Calculations on an O atom (bonded to 2 In, 1 Ga and 1 Zn; to 1 In, 1 Ga and 1 Zn without the defect; 2.78 Å from the defect) at an O vacancy holding two H (charge 0; as two H on metals; the missing O was bonded to 3 In and 1 Zn; nearest metals In at 2.1 Å, In at 2.3 Å, Zn at 2.3 Å, In at 2.4 Å and Zn at 2.9 Å) in a-InGaZnO$_4$ with HSE06 on r2SCAN geometries (remark: such values missed their lab check; a learned potential made the glass; includes a lasting rearrangement of the glass) yield a quadrupole coupling C_Q of ¹⁷O of -2.13 MHz.